Simulation summary

According to rev-vdW-DF2, CaPbSn2F4I4 (P4mm) ((2,2) superlattice) has a hole mass (harmonic mean over directions) of 1.995 m_e.
At the HSE06@PBE level, SrBaHfSnO6 (P4/mmm) (2 + 2 superlattice) shows a computed band gap of 4.07 eV.
At the DFT (PBEsol) level, MnCdPI (P3m1) (remark: doubtful: it includes the strain energy of another functional's geometry) shows a formation energy of -0.09 eV per atom.
According to PBE+D3, a two-dimensional (2D) nanosheet of Sb2Te3 (bilayer, one layer rotated by 180°, Te directly above Te) has a computed band gap of 0.60 eV.
According to DFT (PBEsol), In2GaP3 (P3m1) has a hole mass (harmonic mean over directions) of 0.141 m_e.
At the PBE+SOC level, matlockite-type BaFBr (remark: doubtful) shows a hole mass (harmonic mean over directions) of 1.152 m_e.
According to DFT (PBE), GaAlSiO (P3m1) has a density of states within about 0.4 eV of the Fermi level of 0.369 states/eV per atom.
At the DFT (PBE) level, ordered Hf0.5Zr0.5C (P-6m2) shows a volume of 12.8 Å³ per atom.
At the RPBE level, ordered Hf1.5Zr1.5O (P321) ((1,1) superlattice) shows a computed band gap of 0.00 eV.
At the r²SCAN+D3(BJ) level, In3GaTeSeS2 (P3m1) ((3,3) superlattice) shows a formation energy of -0.62 eV per atom.
At the HSE06 hybrid DFT level, a two-dimensional (2D) nanosheet of GeC (2L, θ = 0°, C-over-hollow registry) shows a computed band gap of 2.45 eV.
According to DFT (PBEsol), VGeO4 (Cmmm) (1 + 1 superlattice) has a volume of 9.6 Å³ per atom.
According to r2SCAN meta-GGA, V2TaNbO8 (P-4m2) ((1,1) superlattice) (remark: doubtful: it includes the strain energy of another functional's geometry) has a formation energy of -2.86 eV per atom.
At the PET-OMAD-S (machine-learned potential) level, ordered Ba0.5Sr0.5Al4 (P4/mmm) ((1,1) superlattice) shows a bulk modulus of 51 GPa.
At the DFT (PBE) level, NiRuSi4 (P4/mmm) ((1,1) superlattice) (remark: doubtful: it includes the strain energy of another functional's geometry) shows a formation energy of -0.33 eV per atom.
At the HSE06 hybrid DFT level, a two-dimensional (2D) nanosheet of WSTe shows a computed band gap of 1.86 eV.
At the r2SCAN meta-GGA level, TaWSiGe (Pmm2) ((1,1) superlattice) shows a volume of 15.9 Å³ per atom.
At the SCAN level, CoPtNi (P3m1) shows a density of states within about 0.4 eV of the Fermi level of 0.901 states/eV per atom, a spin polarisation near the Fermi level of -66.50 % and a largest spin moment on one atom of 1.984 μB.
At the DFT (PBE) level, MnFeCoNi (Pmmn) ((1,1) superlattice) shows a density of states within about 0.4 eV of the Fermi level of 1.189 states/eV per atom, a spin polarisation near the Fermi level of -18.53 % and a largest spin moment on one atom of 2.821 μB.
According to r2SCAN meta-GGA, NbTiN2 (P-3m1) has a computed band gap of 0.00 eV.
According to DFT (PBEsol), MnNi3Zn4 (P4/mmm) has a magnetic moment of 0.35 μB per atom.
At the PBE+D3(BJ) level, a two-dimensional (2D) nanosheet of InS (bilayer, parallel stacking, S over S) shows a binding energy of the two layers of 0.179 J/m².
According to DFT (PBEsol), VCr (P4/nmm) ((2,2) superlattice) has a volume of 11.9 Å³ per atom.
At the DFT (PBEsol) level, SrPd2Ge2 (I4/mmm) shows a density of states within about 0.4 eV of the Fermi level of 0.539 states/eV per atom.
According to DFT (PBE), Be4CuMg (F-43m) has a volume of 10.2 Å³ per atom.
At the LAK level, FeCuNi2 (P2/m) shows a magnetic moment of 1.11 μB per atom.
At the PET-MAD-S 1.6 (machine-learned potential) level, HfMoN2 (P-6m2) shows a volume of 10.6 Å³ per atom.
At the MACE-MPA-0 (machine-learned potential) level, Hf2PtGa (Pmmm) shows a volume of 18.2 Å³ per atom.
According to PET-OMAD-S (machine-learned potential), TiVMo (Imma) has a shear modulus (Hill average) of 47.53 GPa, a Young's modulus (Hill average) of 130.0 GPa, a highest zone-centre vibration of the computed cell of 430.4 cm⁻¹, a Poisson's ratio (Hill average) of 0.368, a longitudinal speed of sound in a polycrystal of 5.711 km/s and a transverse speed of sound in a polycrystal of 2.610 km/s.
At the DFT (PBEsol) level, ZrTi2PdSi4 (Pm) shows a formation energy of -0.68 eV per atom.
At the DFT (PBEsol) level, Mg2CdAsP (Pmm2) ((1,1) superlattice) shows a density of states within about 0.4 eV of the Fermi level of 0.139 states/eV per atom.
At the MEAM (force field) level, MnFe2Co (P-6m2) shows a shear modulus (Hill average) of 52.07 GPa, a Young's modulus (Hill average) of 142.3 GPa, an elastic constant C11 of 249.7 GPa, an elastic constant C12 of 146.4 GPa, an elastic constant C13 of 127.7 GPa and an elastic constant C33 of 296.9 GPa.